Calculated properties

| formula | space group | system | functional | remark | result | expt. |
|---|---|---|---|---|---|---|
| GeN8Si3Sn2 | #6 | - | PBE | - | electron effective mass m* 0.32 m_0 | - |
| HfO6Pb2Ti | #25 | -3% biaxial strain in the (001) plane | PBE | - | mean atomic volume 14.3 Å³ per atom | - |
| SbScTe3 | - | atomically thin sheet | LDA | - | conduction band minimum below the vacuum level 5.13 eV | - |
| AsGaIn3Sb3 | #25 | - | AM05 | - | formation energy from the elements -0.12 eV atom⁻¹ | - |
| BaSrTi2O6 | Fm-3m | on the lattice of BaSrZr2O6 | PBEsol | - | calculated Eg 1.50 eV | Ba0.5Sr0.5TiO3 (alloy, Pm-3m): optical gap = 3.05 eV (film, spin-coated at 5500 rpm on Si(100), annealed 850 C, reflectance Tauc plot) |
| P2S3Zr3 | #189 | -1.5% uniaxial strain along [0001] | PET-OMAD-S (machine-learned potential) | - | energy difference ΔE with respect to the unstrained lattice 1.832 meV/atom; axial stress under uniaxial loading (tensile positive) -2.030 GPa | - |
| rutile NbO2 | P42/mnm | - | LDA | - | unit-cell parameter a 4.886 Å; c-axis lattice parameter 2.875 Å; density 6.044 g/cm³; mean distance to the closest neighbouring atom 1.999 Å | a = 4.84, c = 2.99 Å (rutile type, powder), density = 5.9 g/cm³ (rutile type) |
| AsBrMo | #160 | at 1 GPa | PBE+D3(BJ) | - | unit-cell parameter a 3.248 Å; c-axis lattice parameter 19.11 Å; density 7.155 g/cm³; mean distance to the closest neighbouring atom 2.560 Å; shortest bond length from Br to its first coordination sphere 2.585 Å; longest Br bond length in the first coordination shell 2.585 Å | - |
| NiAg3 | Pmm2 | - | PBEsol | - | calculated Eg 0.00 eV | - |
| hafnium titanate | #11 | at 3 GPa | PBE | doubtful | reciprocal of the direction-averaged inverse hole effective mass 1.569 m_0 | - |
| ZrNbSe2Te2 | P2/m | - | PBE | - | mean atomic volume 28.2 Å³ per atom | - |
| Al4PAs3 | R3m | -3% biaxial strain in the (0001) plane | PBEsol | without LO-TO splitting | highest Γ-point phonon frequency 446 1/cm | - |